Simulation summary

crystal; case; method; remark; energy relative to AbC AbbA stacking [meV per unit cell]; interlayer distance between facing atomic planes [Å]; electrostatic potential step Δφ across the slab (vacuum above minus below) [mV]
parallel bilayer of GaSe-type AlS on PtS2 with its upper layer shifted 1/6 of the cell's long diagonal from AbC CaaC stacking; stacking letters from the bottom up, uppercase anions and lowercase cations, common strained lattice, AbC AbbA at a shift of 1/3; r2SCAN+rVV10; not checked against measurements; 42.51; 3.490; 113.0
a bilayer of GaSe-type GaInSe2 (Se-In-Ga-Se from the bottom) on SnSe2 midway between AbC AbbA and AbC BccB stacking; sites lettered from the bottom, anions in capitals, strained to a common lattice; DFT (LDA); not checked against measurements; 23.98; 3.028; 319.2